DFT results

Crystal	Space group	Theory	Result
AgIn(BF4)2	P-3	r²SCAN	electron mass m* in the basal (ab) plane 0.93 m_e; electron effective mass me* along the c direction 0.58 m_e
Cl8Li2PbPu	P-1	HSE	calculated minimum direct band gap 1.92 eV
V4Cr3Co	Pmmm	r²SCAN	V 3d projected DOS at the Fermi level (states/eV per V atom) 0.51; Cr 3d projected DOS at the Fermi level (states/eV per Cr atom) 0.30; Co 3d projected DOS at the Fermi level (states/eV per Co atom) 0.31
Al2As2Sr	P6_3/mmc	r²SCAN shifted to the HSE06 gap	index of refraction at 589 nm for light polarized perpendicular to the c-axis 3.59; refractive index nc at 589 nm 3.89